{"compound": "Hf3ZrN2", "space_group": "Cc", "method": "PET-OMat-S (machine-learned potential)", "enthalpy of formation [eV/atom]": -1.31}
{"compound": "SrPbMn4O6", "space_group": "Cmmm", "method": "r2SCAN+rVV10", "remark": "doubtful: it includes the strain energy of another functional's geometry", "enthalpy of formation [eV/atom]": -1.92}
{"compound": "Sn2CuO3", "space_group": "P4/nmm", "method": "rev-vdW-DF2", "enthalpy of formation [eV/atom]": -1.15}
{"compound": "TiTa", "space_group": "P-6m2", "method": "DFT-PBE", "enthalpy of formation [eV/atom]": 0.15}
{"compound": "SnSi3O8", "space_group": "R3m", "method": "MACE-MPA-0 (machine-learned potential)", "enthalpy of formation [eV/atom]": -2.50}
{"compound": "NaLaPb2O6", "space_group": "I-42m", "method": "DFT-PBEsol", "enthalpy of formation [eV/atom]": -1.64}
{"compound": "calcite-type AlBO3", "space_group": "R-3c", "method": "optB88-vdW", "remark": "doubtful: it includes the strain energy of another functional's geometry", "enthalpy of formation [eV/atom]": -3.04}
{"compound": "Ag2NiSn", "space_group": "Pmmn", "method": "DFT-PBE", "enthalpy of formation [eV/atom]": 0.09}
{"compound": "La2Ag3Cu3Al4", "space_group": "Amm2", "method": "PET-OMAD-S (machine-learned potential)", "enthalpy of formation [eV/atom]": -0.33}
{"compound": "KInTe2", "space_group": "I4/mcm", "method": "DFT-PBEsol", "remark": "doubtful: it includes the strain energy of another functional's geometry", "enthalpy of formation [eV/atom]": -0.66}
{"compound": "MnTiO2Br2", "space_group": "Pmm2", "method": "DFT-r2SCAN", "remark": "doubtful: it includes the strain energy of another functional's geometry", "enthalpy of formation [eV/atom]": -2.20}
{"compound": "ZrVRuSi2", "space_group": "I-4m2", "method": "SevenNet-0 (machine-learned potential)", "enthalpy of formation [eV/atom]": -0.72}
{"compound": "CdAg4Sb2", "space_group": "R-3m", "method": "vdW-DF-C09", "remark": "doubtful: it includes the strain energy of another functional's geometry", "enthalpy of formation [eV/atom]": 0.11}
{"compound": "NiGaZn2", "space_group": "P4/mmm", "method": "DFT-PBE", "enthalpy of formation [eV/atom]": -0.09}
{"compound": "MgTiN2", "space_group": "P63/mmc", "method": "SevenNet-l3i5 (machine-learned potential)", "enthalpy of formation [eV/atom]": -1.19}
{"compound": "BaScCoF7", "space_group": "C2/c", "method": "PBE+U", "enthalpy of formation [eV/atom]": -3.66}
{"compound": "rutile SnO2", "space_group": "P42/mnm", "method": "DFT (LDA)", "enthalpy of formation [eV/atom]": -2.04, "experimental value": "formation enthalpy -581 kJ/mol (tetragonal, 293 K)"}
{"compound": "Sr3HfTiO7", "space_group": "I4mm", "method": "DFT-PBEsol", "enthalpy of formation [eV/atom]": -3.29}
{"compound": "In2GaAlO6", "space_group": "Cm", "method": "DFT-PBE", "enthalpy of formation [eV/atom]": -1.87}
{"compound": "In5GaN4As2", "space_group": "P31m", "method": "SevenNet-0 (machine-learned potential)", "enthalpy of formation [eV/atom]": 0.12}
{"compound": "TiNbCN", "space_group": "R3m", "method": "MACE-MPA-0 (machine-learned potential)", "enthalpy of formation [eV/atom]": -1.08}
{"compound": "zinc-blende SiGe", "method": "DFT (LDA)", "enthalpy of formation [eV/atom]": 0.02}
{"compound": "ZrGa12", "space_group": "Fm-3m", "method": "DFT-PBEsol", "enthalpy of formation [eV/atom]": 0.29}
{"compound": "HfZrSn2S8", "space_group": "C2/m", "method": "PET-OMAD-S (machine-learned potential)", "enthalpy of formation [eV/atom]": -0.96}